Simulation summary

With PET-OMAD-S (machine-learned potential), we obtain for In1 N1 Ti3 [Pm-3m, #221] a mean atomic volume of 14.3 Å³/atom. With MACE-MPA-0 (machine-learned potential), we obtain for Cs4 Mo1 S4 [P-43m, #215] a bulk modulus K of 13 GPa. Calculations on TiClI3 [P63mc] with HSE06+D3 yield a calculated Eg of 2.89 eV. With HSE06, we obtain for Co4AgCu [Amm2] a calculated Eg of 0.00 eV.